| Crystal | Space group | Case | Functional | Substitution energy [eV] |
|---|---|---|---|---|
| CrMn2Co | Fm-3m | Fe substituting for Co, 1 in 8 | MACE-MPA-0 (machine-learned potential) | 0.31 |